Calculations on CrPb3SeTe3 (space group R3m) with GGA-PBEsol yield an enthalpy of formation of -0.25 eV atom⁻¹.